clean (110)-oriented RuAl surface, surface Ru atom (bonded to 6 Al and 4 Ru, and to Ru of the adsorbate; 0.1 Å above the adsorbate-free surface's top heavy atom) beside intact adsorbed RuCp2, coverage = 1.00/nm2 / RPBE ΔSCF on r2SCAN+rVV10 geometries (remark: its lab check passed, but had no case like this; partly dissociated, with a bond stretched by over 18%; its calibration, in a metal, may not carry over; at best metastable, as a reacted form is lower) / binding energy of the Ru 3d5/2 photoemission line (zero at the Fermi level, calibrated using one measured line) 278.58 eV
(2×2)-O_hcp/Ru(0001) at θ_O = 0.25, surface Ru atom (bonded to 9 Ru, and to Cl of the adsorbate; 1.2 Å below the adsorbate-free surface's top heavy atom; one of 2 alike) beside intact adsorbed NbCl5, coverage = 0.99/nm2 / r2SCAN ΔSCF on r2SCAN+rVV10 geometries (remark: its lab check passed, but had no case like this) / binding energy of the Ru 3d5/2 photoemission line (zero at the Fermi level, calibrated using one measured line) 279.64 eV / Ru 3d5/2 BE shift from the substrate signal -0.35 eV / Ru 3d5/2 CLS in the initial-state approximation, relative to the substrate peak -0.31 eV / Ru 3d5/2 XPS shift due to final-state effects, measured from the substrate's own peak -0.04 eV